Computed values

near-interfacial C-site Si in the SiO₂/4H-SiC(112̄0) system, in 4H-SiC, 2.0 Å from interface 2, site coordinated by 4 Si
functional: r2SCAN meta-GGA
remark: one site in one model; a metastable level in HSE06; the same calculation in HSE06 missed its lab check
Fermi level above the 4H-SiC VBM at which charge states +1 and 0 have equal formation energy: 0.22 eV

O vacancy near the Al₂O₃/4H-SiC(0001) interface, depth 3.4 Å in a-Al₂O₃ from interface 1 with the Si face (0001) of 4H-SiC, site with 3 Al neighbours
functional: r2SCAN meta-GGA
remark: one site in one model; a metastable level in HSE06; includes a wider rearrangement of the stack; not converged with the cell's size; a lower structure may be missing; the same calculation in HSE06 missed its lab check
Fermi level above the 4H-SiC VBM at which charge states +2 and +1 have equal formation energy: 2.56 eV